Calculated properties

According to LDA, BiZn2CdSb (P3m1) (3 + 3 superlattice) has a density of states within about 0.4 eV of the Fermi level of 0.293 states/eV per atom.
According to r2SCAN, SnW3 (Pm-3n) has a volume of 16.8 Å³ per atom.
According to PBEsol, Al4Co2Mn (P4/mmm) (remark: not the ground state) has a density of 5.149 g/cm³, a mean distance to the nearest neighbour of 2.434 Å, a lattice constant a of 3.985 Å, a lattice constant c of 5.700 Å and a mean distance from Al to its 12 nearest neighbours of 2.646 Å.
At the HSE06 level, Al2IrCo (P4/mmm) (4 + 4 superlattice) shows a magnetic moment of 0.16 μB per atom.
According to v2-sregTM, NiTaP (Pnma) has a density of states within about 0.4 eV of the Fermi level of 0.340 states/eV per atom.
At the RPA@r2SCAN level, RhSi (Pnma) shows a formation energy of -0.77 eV per atom. Experiment gives RhSi (P213) a formation enthalpy of -122.17 kJ/mol.
At the HSE06 level, titanium orthosilicate (TiSiO4) (I41/amd) shows a calculated band gap of 4.44 eV.
According to PBEsol, ordered KBr0.5Cl0.5 (P4/mmm) (1 + 1 superlattice) has a volume of 32.9 Å³ per atom.
According to r2SCAN, YSeS (Pmmn) (2 + 2 superlattice) (remark: doubtful) has an electron effective mass of 0.34 electron masses.
At the PBEsol level, Bi2InAu3 (I4/mmm) shows a volume of 24.1 Å³ per atom.
According to PBEsol, TiNbCu4Al2 (P4/mmm) (2 + 2 superlattice) has a calculated band gap of 0.00 eV.
At the r2SCAN level, Mn2Fe4SiGe (P4/mmm) (1 + 1 superlattice) (remark: doubtful) shows a formation energy of -0.16 eV per atom.
At the PBEsol level, V2HfAs (Cmcm) shows a volume of 15.5 Å³ per atom.
At the MS0 level, AgCuCs3I (Pmma) (2 + 2 superlattice) (remark: doubtful: it includes the strain energy of another functional's geometry) shows a formation energy of -0.37 eV per atom.
According to r2SCAN+D3(BJ), a freestanding sheet of In2Ca2S5 (two layers, turned 180°, S over S) has an electron affinity of 4.62 eV.
According to r2SCAN, Sn2In4AgLiSr2 (Aem2) (2 + 2 superlattice) has a volume of 26.9 Å³ per atom.
According to r2SCAN, Ni4GeSi (P4/mmm) has a calculated band gap of 0.00 eV.
At the PBEsol+SOC level, CsHoSe2 (R-3m) shows a largest spin moment on one atom of 3.613 μB and a largest orbital moment on one atom, in size of 3.366 μB.
According to SevenNet-l3i5 (machine-learned potential), MgSc2O (R-3m) has a formation energy of -1.36 eV per atom.
According to vdW-DF3-opt1, C15 V2Ta (Fd-3m) has a formation energy of -0.10 eV per atom.
According to EAM (force field), Mg2PtCu3 (R-3m) (remark: doubtful: it relaxed to a cell whose proportions differ from the given one's by over 8%) has a shear modulus (Hill average) of 35.76 GPa, a Young's modulus (Hill average) of 96.10 GPa, an elastic constant C11 of 137.3 GPa, an elastic constant C12 of 73.14 GPa, an elastic constant C13 of 80.46 GPa and an elastic constant C33 of 194.9 GPa.
At the r2SCAN level, ZrHfCN (P-3m1) (4 + 4 superlattice) shows a density of 9.986 g/cm³, a mean distance to the nearest neighbour of 2.278 Å, a lattice constant a of 3.241 Å, a lattice constant c of 21.62 Å, a mean distance from N to its 6 nearest neighbours of 2.307 Å and a mean distance from C to its 6 nearest neighbours of 2.312 Å.
According to MS0, a freestanding sheet of Ga2Mg2S5 (two layers, turned 180°, S over S) has an ionization energy of 5.77 eV.
According to PET-OMat-S (machine-learned potential), Ni2Cu2RhTi (P-4m2) (2 + 2 superlattice) has a bulk modulus of 182 GPa.